Calculated properties

According to r2SCAN, the SrLa<sub>4</sub>Pb<sub>2</sub>GeBi (100) surface (C2/m) has an electron work function of 2.77 eV.
According to r²SCAN+rVV10, Cs2HgCd4SnSe8 (C2/c) has a volume per atom of 32.0 Å³/atom.
According to r2SCAN, Be<sub>2</sub>SiO<sub>4</sub> (I-42d) has an electronic contribution to the dielectric constant from r2SCAN of 2.93.
According to r2SCAN, MgSi<sub>12</sub>C<sub>12</sub> (P-6m2) has a mass density of 3.18 g/cm^3, an energy relative to competing phases of 37 meV atom⁻¹ and a cohesion energy of 6.21 eV per atom.
According to r2SCAN, Ba2Ir3Si5 (Ibam) has a net spin moment of 0.00 Bohr magnetons per atom.
According to HSE06, ZnGeF<sub>6</sub> (R-3) (remark: or more) has a minimum vertical separation between the two lowest conduction bands near the CBM (HSE06) of 3 eV and a smallest HSE06 direct gap between the first and second conduction bands near the band edge (up to 5 eV) of 5.00 eV.
At the HSE06, on the structure from r²SCAN, of the electrons alone, at long wavelengths level, RuNaO<sub>3</sub> (Pnma) shows an optical refractive index of 3.344 and a birefringence δ of 0.092.
At the r2SCAN level, SnTiHfO<sub>6</sub> (P2<sub>1</sub>/c) (temperature: 300) shows a c-axis lattice thermal conductivity at 300 K from the Boltzmann transport equation with r2SCAN of 5.94 W m⁻¹ K⁻¹.
At the r2SCAN level, the (100) surface of Ba2AlNbO6 (Fm-3m) shows a surface energy per unit area of 1.27 J/m².
At the r²SCAN+rVV10 level, InAsS (Pnma) shows an E<sub>f</sub> of -0.45 eV per atom.
At the Boltzmann equation in PET-MAD, on a structure that the potential relaxed and DFT didn't level, CuNaO<sub>2</sub> (Cmcm) (temperature: 300) shows a κ<sub>C</sub>/(κ<sub>P</sub> + κ<sub>C</sub>) at 300 K (phonon BTE, ML potential) of 2.00 %, a 4ph share of the total scattering rate of heat-carrying phonons at 300 K (phonon BTE with an ML potential) of 17.0 %, a Λ at κ<sub>cum</sub>/κ<sub>L</sub> = 0.5 (MLP-based phonon BTE, 300 K) of 16.8 nm, a MLIP lattice thermal conductivity in the a direction at 300 K from the phonon BTE of 30.06 W m⁻¹ K⁻¹, a lattice contribution to the thermal conductivity along b at 300 K (Boltzmann transport, ML interatomic potential) of 3.59 W m⁻¹ K⁻¹ and a lattice thermal conductivity along the c axis at 300 K (BTE, MLIP) of 5.40 W m⁻¹ K⁻¹.
According to r2SCAN, Ga<sub>2</sub>In<sub>2</sub>MgO<sub>7</sub> (P6<sub>3</sub>mc) has a calculated VBM–CBM gap of 2.46 eV.
According to an optimally tuned hybrid, AlN has a calculated VBM–CBM gap of 6.48 eV. When it is measured, the band gap is 6.0 eV (direct).
At the r2SCAN level, the Al<sub>3</sub>Ru (103) surface (I4/mmm) shows an electron work function of 4.27 eV.
At the a photodiode's simulation (drift-diffusion, with HSE06's gap and AMSET on r²SCAN's bands) level, IrP<sub>2</sub> (P2<sub>1</sub>/c) (wavelength: 630, thickness: 600, diameter: 10, bias: 0.5, gap: HSE06, bands: semilocal) shows a QE at 630 nm of 0.00 %.
According to r2SCAN, BiAuO2 (Pnma) has a net spin moment of 0.00 Bohr magnetons per atom.
At the r2SCAN level, Bi<sub>3</sub>La<sub>19</sub>Ba<sub>5</sub>S<sub>29</sub> (P1) shows a volume per atom of 26.2 Å³/atom.
At the r2SCAN level, GaAl2P3 (Amm2) shows a net spin moment of 0.00 Bohr magnetons per atom.
According to PBEsol, La<sub>4</sub>O<sub>5</sub> (I4/m) has an E<sub>f</sub> of -3.03 eV per atom.
According to r²SCAN+rVV10, In<sub>2</sub>IrLi (Fm-3m) has an E<sub>f</sub> of -0.40 eV per atom.
At the strained cells' levels (r²SCAN, without spin-orbit coupling) level, SnP2 (P-421m) (temperature: 900, bands: hse06, carriers: holes, doping: 19) shows a DP constant for holes of 0.8 eV.
At the r2SCAN level, LiCaO (P4/nmm) shows a polarised reflectance contrast ΔR at 633 nm of 22 points and a redness minus yellowness (a* − b*) of 24.
At the HSEsol level, BeAl4Te7 (P21) shows a net spin moment of 0.00 Bohr magnetons per atom.
According to r2SCAN, Hg<sub>4</sub>Pd<sub>3</sub>MgNa (P6/mmm) has a K<sub>0</sub> of 66 GPa.
According to r2SCAN, HfMgH<sub>4</sub> (P6<sub>3</sub>mc) has a volume per atom of 8.6 Å³/atom.
According to r²SCAN, with independent particles, TaY<sub>4</sub>N<sub>5</sub> (I4) has a film extinction coefficient at 193 nm of 1.24, a film n at 193 nm of 2.38 and a thickness needed to block 193 nm light to OD 3 of 84 nm.
According to r2SCAN, the Co4MnY(110) surface (F-43m) has an electron work function of 3.54 eV.
At the an optimally tuned hybrid (PBE-based, with a spin-orbit correction) level, cubic La2O3 (Ia-3) shows a calculated E<sub>g</sub>,dir − E<sub>g</sub>,fund (OT hybrid functional) of 0.12 eV.
According to r2SCAN, MnAlB (Cmcm) has an E<sub>f</sub> of -0.30 eV per atom.
At the Boltzmann equation in r²SCAN+U level, TaCrO<sub>4</sub> (P2/m) (temperature: 300) shows a mean phonon Γ/ω (r2SCAN+U, 300 K) of 1.8 % and a relative contribution of phonon coherences to the lattice thermal conductivity at 300 K (BTE, r2SCAN+U) of 3.00 %.
At the r²SCAN+rVV10 level, Sn<sub>12</sub>AgPd<sub>11</sub>Mg<sub>9</sub>Li<sub>15</sub> (P3m1) shows a net spin moment of 0.00 Bohr magnetons per atom.
According to r2SCAN, Be<sub>4</sub>AgCu<sub>5</sub> (P4/m) (spin-orbit: if heavy) has a logarithmically averaged phonon energy ħω_log of 22.7 meV, a clean-limit λ<sub>L</sub> (r2SCAN, SOC-corrected where applicable) of 31 nm, a clean-limit coherence length (r2SCAN, with any SOC correction) of 5776 nm and a λ⟨ω²⟩ (r2SCAN, with any SOC correction) of 393 meV².